Q: What does r2SCAN+rVV10 give for Mg and Zr co-doped wurtzite AlN (8.33% and 8.33% of cation sites, respectively) (film orientation (0001), biaxial strain +1%, one Al40Mg4Zr4N48 SQS, switching path: uniform, via layered hexagonal)?
A: The mean travel of the anions relative to the cations is 1.085 Å and the effective charge of an anion over its travel is -3.01 e.